First-principles data

- C12H10MnN2O6 [C2/c]: r2SCAN+rVV10 mean Bader basin volume V_Bader of N 13.0 Å^3, mean Bader basin volume V_Bader of H 4.3 Å^3, mean Bader basin volume V_Bader of Mn 10.2 Å^3, mean Bader basin volume V_Bader of C 8.6 Å^3, mean Bader basin volume V_Bader of O 16.6 Å^3
- ScPd5Te [P4/mmm]: r2SCAN mean Bader basin volume V_Bader of Sc 9.9 Å^3, mean Bader basin volume V_Bader of Pd 18.1 Å^3, mean Bader basin volume V_Bader of Te 21.4 Å^3
- Sc2Nb4Zn3C3 [C2/c]: r2SCAN mean Bader basin volume V_Bader of Sc 11.5 Å^3, mean Bader basin volume V_Bader of Nb 14.6 Å^3, mean Bader basin volume V_Bader of Zn 20.7 Å^3, mean Bader basin volume V_Bader of C 12.6 Å^3
- Nb3V4Fe2 [P-1]: r2SCAN mean Bader basin volume V_Bader of Nb 16.2 Å^3, mean Bader basin volume V_Bader of V 12.6 Å^3, mean Bader basin volume V_Bader of Fe 15.6 Å^3
- LaNiGa2 [R-3m]: r2SCAN mean Bader basin volume V_Bader of La 24.2 Å^3, mean Bader basin volume V_Bader of Ni 17.3 Å^3, mean Bader basin volume V_Bader of Ga 19.2 Å^3
- Ba2NbOS3 [Immm]: r2SCAN mean Bader basin volume V_Bader of Ba 25.4 Å^3, mean Bader basin volume V_Bader of Nb 12.1 Å^3, mean Bader basin volume V_Bader of O 14.4 Å^3, mean Bader basin volume V_Bader of S 28.6 Å^3
- MgNi4P2 [R-3m]: r2SCAN mean Bader basin volume V_Bader of Mg 5.9 Å^3, mean Bader basin volume V_Bader of Ni 12.3 Å^3, mean Bader basin volume V_Bader of P 16.3 Å^3
- NaBa2CeF8 [I-4m2]: r2SCAN+U mean Bader basin volume V_Bader of Na 9.6 Å^3, mean Bader basin volume V_Bader of Ba 23.6 Å^3, mean Bader basin volume V_Bader of Ce 17.6 Å^3, mean Bader basin volume V_Bader of F 16.3 Å^3
- CaLa3Ge2 [Pmc21]: r2SCAN mean Bader basin volume V_Bader of Ca 16.6 Å^3, mean Bader basin volume V_Bader of La 28.5 Å^3, mean Bader basin volume V_Bader of Ge 39.0 Å^3
- Rb2GeF6 [P63mc]: r2SCAN mean Bader basin volume V_Bader of Rb 24.5 Å^3, mean Bader basin volume V_Bader of Ge 5.4 Å^3, mean Bader basin volume V_Bader of F 15.2 Å^3
- C4H2KN5O6 [P21/c]: r2SCAN+rVV10 mean Bader basin volume V_Bader of K 19.8 Å^3, mean Bader basin volume V_Bader of C 8.5 Å^3, mean Bader basin volume V_Bader of O 14.8 Å^3, mean Bader basin volume V_Bader of N 9.9 Å^3, mean Bader basin volume V_Bader of H 3.9 Å^3
- Ca2BiF [P4/nmm]: r2SCAN mean Bader basin volume V_Bader of Ca 14.5 Å^3, mean Bader basin volume V_Bader of Bi 54.5 Å^3, mean Bader basin volume V_Bader of F 13.4 Å^3
- Rb3ScF6 [Fm-3m]: r2SCAN mean Bader basin volume V_Bader of Rb 27.4 Å^3, mean Bader basin volume V_Bader of Sc 8.0 Å^3, mean Bader basin volume V_Bader of F 17.9 Å^3
- alpha-Na2MgPb: r2SCAN mean Bader basin volume V_Bader of Na 11.7 Å^3, mean Bader basin volume V_Bader of Mg 14.7 Å^3, mean Bader basin volume V_Bader of Pb 75.8 Å^3
- Rb5Te2Cl2 [Cmce]: r2SCAN+rVV10 mean Bader basin volume V_Bader of Rb 30.0 Å^3, mean Bader basin volume V_Bader of Te 55.6 Å^3, mean Bader basin volume V_Bader of Cl 42.4 Å^3
- Sc5Zn2Bi [I4/mcm]: r2SCAN mean Bader basin volume V_Bader of Sc 14.3 Å^3, mean Bader basin volume V_Bader of Zn 29.3 Å^3, mean Bader basin volume V_Bader of Bi 40.9 Å^3